Calculated properties

Crystal & Space group & Case & Functional & Result \\
\hline
L11 NiCu & R-3m & (11-20) surface, 4.9 Å film & PBEsol & mean nearest-neighbour distance 2.394 Å; slab thickness between the outermost nuclei 3.643 Å; minimum nearest-neighbour distance 2.372 Å \\
TiNiGeSi (1 0 0) & Pmn2_1, orthorhombic & 5.8 Å slab & PBE & mean nearest-neighbour distance 2.448 Å; slab thickness between the outermost nuclei 4.388 Å; minimum nearest-neighbour distance 2.313 Å \\
copper(II) oxide (CuO) & P4_2/mmc, tetragonal & (1 0 1) slab, 5.1 Å slab & PBEsol & mean nearest-neighbour distance 1.837 Å; slab thickness between the outermost nuclei 3.486 Å; minimum nearest-neighbour distance 1.812 Å \\
mercuric telluride (HgTe) & F-43m, cubic & (1 1 0) slab, 9.2 Å slab & PBEsol & mean nearest-neighbour distance 2.761 Å; slab thickness between the outermost nuclei 7.415 Å; minimum nearest-neighbour distance 2.754 Å \\
RuWN2 & P3m1 & (11-20) surface, 5.6 Å film & LDA & mean nearest-neighbour distance 1.954 Å; slab thickness between the outermost nuclei 4.305 Å; minimum nearest-neighbour distance 1.912 Å \\
Ag2In (11-20) & R-3m, rhombohedral & 6.3 Å slab & PBE & mean nearest-neighbour distance 2.879 Å; slab thickness between the outermost nuclei 5.434 Å; minimum nearest-neighbour distance 2.836 Å \\
CsCl-type cerium monotelluride (1 1 0) & - & 10.6 Å slab & LDA & mean nearest-neighbour distance 3.199 Å; slab thickness between the outermost nuclei 8.167 Å; minimum nearest-neighbour distance 3.142 Å \\
LaAu2 & - & (110)-cut slab, thickness ~8 Å, In replacing the outermost Au atoms & PBEsol & mean nearest-neighbour distance 2.854 Å; thickness t measured between outermost atomic centres 7.153 Å; nearest-neighbour distance from a substitution site to the rest of the slab 2.728 Å \\
HfZrZn (1 1 0) & I4mm, tetragonal & 4.5 Å slab & PBEsol & mean nearest-neighbour distance 2.820 Å; slab thickness between the outermost nuclei 2.470 Å; minimum nearest-neighbour distance 2.796 Å \\
WIrO4 & Cmmm & (010) surface, 10.0 Å film & PBEsol & mean nearest-neighbour distance 1.959 Å; slab thickness between the outermost nuclei 9.125 Å; minimum nearest-neighbour distance 1.918 Å \\
diiron boride (Fe2B) & I4/mcm, tetragonal & (1 0 1) slab, 4.8 Å slab & PBEsol & mean nearest-neighbour distance 2.040 Å; slab thickness between the outermost nuclei 3.570 Å; minimum nearest-neighbour distance 1.981 Å \\
wurtzite gallium(III) phosphide (10-10) & P6_3mc, hexagonal & 6.6 Å slab & r²SCAN & mean nearest-neighbour distance 2.294 Å; slab thickness between the outermost nuclei 4.857 Å; minimum nearest-neighbour distance 2.254 Å \\
CdAs & - & (010)-cut slab, thickness ~8 Å, Sb replacing the outermost As atoms & PBEsol & mean nearest-neighbour distance 2.624 Å; thickness t measured between outermost atomic centres 5.929 Å; nearest-neighbour distance from a substitution site to the rest of the slab 2.675 Å \\
AuAg3 & R-3m & (11-20) surface, 7.2 Å film & PBEsol & mean nearest-neighbour distance 2.792 Å; slab thickness between the outermost nuclei 5.617 Å; minimum nearest-neighbour distance 2.760 Å \\
ordered SnS0.5Se1.5 & P2_1/m, monoclinic & freestanding sheet, 1 layer thick & r²SCAN+D3(BJ) & mean nearest-neighbour distance 2.641 Å; thickness t measured between outermost atomic centres 3.327 Å; unit cell dimension a 3.788 Å; cell parameter along the b axis 13.06 Å \\
AgBiAsCl & R3m, rhombohedral & freestanding sheet, 1 layer thick & PBE+D3(BJ) & mean nearest-neighbour distance 2.676 Å; thickness t measured between outermost atomic centres 4.549 Å; unit cell dimension a 3.958 Å \\
α-PbO2-type SnO2 & Pbcn & (100) surface, 9.6 Å film & PBE & mean nearest-neighbour distance 2.039 Å; slab thickness between the outermost nuclei 9.393 Å; minimum nearest-neighbour distance 1.984 Å \\
ordered W0.5Mo0.5N (11-20) & P3m1, trigonal & 7.3 Å slab & PBEsol & mean nearest-neighbour distance 1.976 Å; slab thickness between the outermost nuclei 6.158 Å; minimum nearest-neighbour distance 1.920 Å \\
In3Al2P4As (11-20) & R3m, rhombohedral & 6.1 Å slab & LDA & mean nearest-neighbour distance 2.413 Å; slab thickness between the outermost nuclei 4.857 Å; minimum nearest-neighbour distance 2.310 Å \\
SnSi3CGe3 (0 1 0) & Cm, monoclinic & 7.6 Å slab & PBE & mean nearest-neighbour distance 2.187 Å; slab thickness between the outermost nuclei 6.806 Å; minimum nearest-neighbour distance 1.803 Å \\
ordered In0.5Ga0.5Sb (11-20) & P3m1, trigonal & 8.9 Å slab & PBEsol & mean nearest-neighbour distance 2.682 Å; slab thickness between the outermost nuclei 7.542 Å; minimum nearest-neighbour distance 2.616 Å \\
orthorhombic lanthanum titanium trioxide (0 0 1) & Pnma, orthorhombic & 5.5 Å slab & PBEsol & mean nearest-neighbour distance 2.006 Å; slab thickness between the outermost nuclei 4.553 Å; minimum nearest-neighbour distance 1.863 Å \\
bismuth(III) telluride (Bi2Te3) & R-3m, rhombohedral & freestanding sheet, 1 layer thick & PBE+D3(BJ) & mean nearest-neighbour distance 3.093 Å; thickness t measured between outermost atomic centres 7.575 Å; unit cell dimension a 4.350 Å \\
CdSiS3 & P3m1, trigonal & freestanding sheet, 1 layer thick & PBE+D3(BJ) & mean nearest-neighbour distance 2.419 Å; thickness t measured between outermost atomic centres 6.254 Å; unit cell dimension a 3.460 Å \\